DFT results

Crystal & Space group & Functional & Result \\
\hline
HoRh$_{2}$Ge$_{2}$ & I4/mmm, No. 139 & r2SCAN meta-GGA & SC gap with 4f magnetism ignored 0.066 meV; superconducting penetration depth λ$_{L}$ (4f moments omitted) 56 nm; SC coherence length (4f electrons treated as nonmagnetic) 1000 nm; γ (with electron-phonon mass enhancement) 9.0 mJ/(K² mol of formula units); N(E$_{F}$) for both spins 0.54 per eV per atom; plasma frequency 4.2 eV \\
Er2Rh3Si & R-3m & r2SCAN meta-GGA & SC gap with 4f magnetism ignored 0.13 meV; relative variation of the superconducting energy gap with 4f local moments excluded 78 %; superconducting penetration depth λ$_{L}$ (4f moments omitted) 53 nm; SC coherence length (4f electrons treated as nonmagnetic) 560 nm; γ (with electron-phonon mass enhancement) 10 mJ/(K² mol of formula units); N(E$_{F}$) for both spins 0.49 per eV per atom \\